First-principles data

r2SCAN+rVV10 predicts that an anatase TiO2/SnO2 (001) superlattice (1/1 cation monolayers per period, unstressed, I-4m2 phase, axes as in the undistorted anatase cell, a ≤ b) (remark: this method missed its lab check) has a soft-mode share of the ionic permittivity along a of 0.72 and a soft-mode share of the ionic permittivity along b of 0.72.